{"compound": "monoclinic SrGa₄O₇(100) grown on cubic SrN₂O₆(111)", "method": "r²SCAN+rVV10", "work of separation [J/m²]": 0.787, "shortest distance across [Å]": 2.03, "interface dipole [eV]": -0.531}
{"compound": "tetragonal K₂HgO₂(001) covered by tetragonal Sr₂TiO₄(001), fit 2", "method": "r²SCAN+rVV10 with HSE06 band edges", "valence offset (film less substrate) [eV]": -0.0711, "conduction offset (film less substrate) [eV]": 0.177}
{"compound": "R-3 MgTiO3(0001) on P63/mmc MoSe2(0001)", "method": "r²SCAN+rVV10", "work of separation [J/m²]": 0.421, "shortest distance across [Å]": 2.85, "interface dipole [eV]": 0.259}
{"compound": "PdIn on ZnTe(001)", "method": "r²SCAN with HSE06 band edges", "remark": "this method failed a lab check: a barrier's change between two contacts on one III–V crystal; this method failed a lab check: a barrier's change between two nitrides or other such compounds on Si or Ge", "electron barrier [eV]": 1.27, "hole barrier [eV]": 0.685}
{"compound": "Pm-3m ScAl3(100) on F-43m GaSb(100)", "method": "r²SCAN+rVV10", "remark": "this method failed a lab check: work of separation", "work of separation [J/m²]": 1.34}
{"compound": "tetragonal Zn₃P₂(001) covered by tetragonal BaTiO₃(100)", "method": "r²SCAN+rVV10 with HSE06 band edges", "valence offset (film less substrate) [eV]": -2.91, "conduction offset (film less substrate) [eV]": -0.794}
{"compound": "cubic Xe(100) covered by half-Heusler YNiSb(100), fit 4", "method": "r²SCAN+rVV10 with HSE06 band edges", "valence offset (film less substrate) [eV]": 5.62, "conduction offset (film less substrate) [eV]": -0.947}
{"compound": "I41md NbAs(001) on F-43m SiC(100), fit 2", "method": "r²SCAN+rVV10", "shortest distance across [Å]": 1.99}
{"compound": "P63/mmc Mg(0001) on P41212 SiO2(001)", "method": "r²SCAN+rVV10 with HSE06 band edges", "remark": "this method failed a lab check: a barrier's change between two metals on one substrate", "electron barrier [eV]": 2.31, "hole barrier [eV]": 5.24, "measured": "Mg on SiO2 (amorphous): Schottky barrier for electrons = 2.25 eV (film, zero oxide field, internal photoemission)"}
{"compound": "Ni(111)/LaAlO₃(101̄0) interface", "method": "r²SCAN+rVV10", "remark": "this method failed a lab check: a work of adhesion's change between two substrates", "work of separation [J/m²]": 1.29, "work of adhesion (at most twice the metal's surface energy) [J/m²]": 1.29, "contact angle [degrees]": 118}
{"compound": "fcc Al(111) on a rhombohedral Bi₂GeTe₄(0001) substrate", "method": "r²SCAN+rVV10 with HSE06 band edges", "remark": "this method failed a lab check: a barrier's change between two metals on one substrate", "hole barrier [eV]": 0.767}
{"compound": "rhombohedral LaAlO₃(112̄0) covered by cubic GeTe(110)", "method": "r²SCAN+rVV10 with HSE06 band edges", "valence offset (film less substrate) [eV]": 3.56, "conduction offset (film less substrate) [eV]": -1.40}